Simulation summary

DFT-PBEsol gives an Au atom occupying an Ir lattice site in A15 IrTi3 (1 in 8) an electronic DOS in a window of about ±0.4 eV centered on the Fermi energy of 1.287 states/eV per atom.

SCAN+rVV10 gives the neutral Pd vacancy in PdRu3Ti8 (space group P4/mmm) (48-atom cell) an electronic DOS in a window of about ±0.4 eV centered on the Fermi energy of 0.945 states/eV per atom.

DFT (r2SCAN) gives the neutral H interstitial in Ag6Al4Y (space group P-6m2) (33-atom cell) an electronic DOS in a window of about ±0.4 eV centered on the Fermi energy of 0.286 states/eV per atom.

hybrid DFT (HSE06) gives Zr substituting for La in LaAg3Zn2 (space group P63/mmc) (1 in 6) an electronic DOS in a window of about ±0.4 eV centered on the Fermi energy of 0.401 states/eV per atom.

mBEEF predicts that a Hf atom occupying a Sr lattice site (site 3 of 3) in CaSr5Zn6 (space group C2/m) (1 in 15) has an electronic DOS in a window of about ±0.4 eV centered on the Fermi energy of 0.716 states/eV per atom.

DFT-PBEsol predicts that the neutral Ga vacancy in CoGaRuZr (space group F-43m) (32-atom cell) has an electronic DOS in a window of about ±0.4 eV centered on the Fermi energy of 0.545 states/eV per atom.

r2SCAN+D4 gives Ag2AlCdTe4 (space group C2) an electronic DOS in a window of about ±0.4 eV centered on the Fermi energy of 0.512 states/eV per atom.

hybrid DFT (HSE06) predicts that a Pb atom occupying an Al lattice site (next to 4 Pt) in Al3CuPt2 (space group P-4m2) (1 in 12) has an electronic DOS in a window of about ±0.4 eV centered on the Fermi energy of 0.329 states/eV per atom.

HISS gives a neutral Au vacancy in Au (space group R-3m) (27-atom cell) (remark: doubtful) an electronic DOS in a window of about ±0.4 eV centered on the Fermi energy of 0.196 states/eV per atom.

DFT-PBEsol predicts that a neutral N interstitial in CaNPt (space group P42/mmc) (24-atom cell) has an electronic DOS in a window of about ±0.4 eV centered on the Fermi energy of 0.330 states/eV per atom.

DFT-PBEsol predicts that a C atom occupying an O lattice site (4-fold site) in Ca5Ir3O12 (space group P-62m) (1 in 24) has an electronic DOS in a window of about ±0.4 eV centered on the Fermi energy of 0.450 states/eV per atom.

r2SCAN+SOC gives a Ga atom occupying an Al lattice site (10-fold site) in Al8ScV4 (space group I4/mmm) (1 in 16) an electronic DOS in a window of about ±0.4 eV centered on the Fermi energy of 0.598 states/eV per atom.

DFT (r2SCAN) predicts that the neutral Al vacancy in AlAu6Y (space group C2/m) (32-atom cell) has an electronic DOS in a window of about ±0.4 eV centered on the Fermi energy of 0.329 states/eV per atom.

DFT-PBEsol predicts that Ca2Ge4NiPt3 (space group C222) has an electronic DOS in a window of about ±0.4 eV centered on the Fermi energy of 0.517 states/eV per atom.

DFT (LDA) predicts that Mg3ScZn8 (space group P3m1) has an electronic DOS in a window of about ±0.4 eV centered on the Fermi energy of 0.359 states/eV per atom.

DFT-PBEsol predicts that a W atom occupying a Cr lattice site in AsCrFe (space group P-62m) (1 in 9) (remark: not the ground state) has an electronic DOS in a window of about ±0.4 eV centered on the Fermi energy of 1.032 states/eV per atom, a spin polarization P close to the Fermi level of 19.66 %, a total spin magnetic moment of the cell of 14.15 Bohr magnetons and a maximum atom-resolved spin moment of 1.989 Bohr magnetons.

hybrid DFT (HSE06) predicts that elemental manganese (space group P63/mmc) has an electronic DOS in a window of about ±0.4 eV centered on the Fermi energy of 0.740 states/eV per atom.

hybrid DFT (HSE06) predicts that CuPt2 (space group P3m1) has an electronic DOS in a window of about ±0.4 eV centered on the Fermi energy of 0.511 states/eV per atom.

DFT-PBEsol predicts that a Sc atom occupying a Ta lattice site in Nb2TaW5 (space group I4/mmm) (1 in 4) has an electronic DOS in a window of about ±0.4 eV centered on the Fermi energy of 0.602 states/eV per atom.

DFT (r2SCAN) predicts that the neutral In vacancy (next to 10 Hf and 2 In) in Hf5In3 (space group Cmmm) (32-atom cell) has an electronic DOS in a window of about ±0.4 eV centered on the Fermi energy of 0.801 states/eV per atom.

DFT (r2SCAN) gives S8Sn3Ta (space group P-3m1) an electronic DOS in a window of about ±0.4 eV centered on the Fermi energy of 0.175 states/eV per atom.

hybrid DFT (HSE06) gives the neutral Si vacancy in Ga3NiSc3Si2 (space group P31m) (27-atom cell) an electronic DOS in a window of about ±0.4 eV centered on the Fermi energy of 0.324 states/eV per atom.

HISS gives a neutral Ti antisite on the Pt site in GaPt2Ti (space group Pmmn) (32-atom cell) an electronic DOS in a window of about ±0.4 eV centered on the Fermi energy of 0.345 states/eV per atom.

DFT (r2SCAN) gives a neutral Si vacancy (next to 5 Ni, 2 Ru and 6 Si) in RuNi3Si4 (space group R3) (32-atom cell) an electronic DOS in a window of about ±0.4 eV centered on the Fermi energy of 0.285 states/eV per atom.

DFT-PBEsol predicts that Zr6PtPd (space group Pm-3) has an electronic DOS in a window of about ±0.4 eV centered on the Fermi energy of 1.112 states/eV per atom.

v2-sregTM predicts that the neutral vanadium vacancy (site 1 of 3) in Rh4RuV3 (space group Amm2) (32-atom cell) has an electronic DOS in a window of about ±0.4 eV centered on the Fermi energy of 0.975 states/eV per atom, a spin polarization P close to the Fermi level of 3.26 %, a total spin magnetic moment of the cell of 4.784 Bohr magnetons and a maximum atom-resolved spin moment of 0.735 Bohr magnetons.

HSEsol gives the neutral Si vacancy (site 3 of 5) in CGe10Si5 (space group P1) (32-atom cell) an electronic DOS in a window of about ±0.4 eV centered on the Fermi energy of 0.119 states/eV per atom.

SOGGA gives a Cl atom occupying an O lattice site (next to 2 Ca and 3 Ti) in CaO4Ti2 (space group Cmcm) (1 in 24) an electronic DOS in a window of about ±0.4 eV centered on the Fermi energy of 0.434 states/eV per atom.

PBEsol+SOC predicts that AlC2HfNb2 (space group P63/mmc) has an electronic DOS in a window of about ±0.4 eV centered on the Fermi energy of 0.304 states/eV per atom.

r2SCAN+D3(BJ)-ATM predicts that IrSn (space group P-3m1) has an electronic DOS in a window of about ±0.4 eV centered on the Fermi energy of 0.387 states/eV per atom.

DFT (r2SCAN) gives an Ag atom occupying a Cu lattice site in AuCuMg4 (space group I422) (1 in 4) an electronic DOS in a window of about ±0.4 eV centered on the Fermi energy of 0.335 states/eV per atom.

DFT (LDA) predicts that Ga3PtZr4 (space group Pmm2) has an electronic DOS in a window of about ±0.4 eV centered on the Fermi energy of 0.725 states/eV per atom.